{"formula": "Mg2CdZnSe4", "sg": "P-4m2", "case": "-2% biaxial strain in the (110) plane", "xc": "HSE06", "calculated smallest direct gap [eV]": 2.662}
{"formula": "AuAsO4", "sg": "#82", "xc": "MACE-MPA-0 (machine-learned potential)", "remark": "without LO-TO splitting", "top optical phonon [cm⁻¹]": 744}
{"formula": "ordered TlOCl0.5I0.5", "sg": "#25", "xc": "r2SCAN+D3(BJ)", "energy of formation [eV per atom]": -0.78}
{"formula": "ordered In0.5Ga0.5As", "sg": "#8", "xc": "r²SCAN", "lowest optical phonon at the zone centre (negative if imaginary) [cm⁻¹]": 43.24}
{"formula": "PtRhWV", "sg": "#47", "case": "+3% [100]/[001] shear strain", "xc": "PBEsol", "density of states within about 0.2 eV of the Fermi level [states/eV per atom]": 0.547, "mean Fermi velocity [10⁵ m/s]": 5.794, "energy relative to the unstrained cell [meV/atom]": 7.556, "shear stress [GPa]": 5.762}
{"formula": "AgAcOSe", "sg": "#129", "xc": "CAM-B3LYP", "volume [Å³ per atom]": 22.0}
{"formula": "AlAuTa", "sg": "#194", "xc": "HSE12", "bulk modulus [GPa]": 186}
{"formula": "NbV2Al3", "sg": "C2/m", "xc": "PET-OMAD-S (machine-learned potential)", "lowest optical phonon at the zone centre (negative if imaginary) [cm⁻¹]": 171.6}